DFT results

lithium palladium chloride Li2PdCl6 in C2/m, no. 12 by r2SCAN+rVV10 → magnetic moment 0.00 μB per atom
La-Pr-Mg compound LaPrMg4 in F-43m, no. 216 by DFT-r2SCAN → E_form -0.14 eV atom⁻¹
palladium oxide PdO2 in P-3m1, no. 164, start: r²SCAN by G0W0 from r2SCAN → lowest direct QP gap from one-shot GW starting from r2SCAN 2.33 eV, smallest vertical gap minus band gap by single-shot GW on r2SCAN orbitals 0.42 eV
4H polytype of SiC containing 10^19.7 Ga dopant atoms/cm³ after 2200 °C growth in a 10^−2.5 bar hydrogen ambient with anion share 1 followed by annealing at 1950 °C by HSE06 defect energies in mass action (remark: hydrogen from H2 or its compound with the anion, whichever gives it the lower chemical potential) → log10 of the hole concentration in cm⁻³ 17.70, log10 of the solubility limit in cm⁻³ 19.59, supersaturation of the dopant 0.0979 eV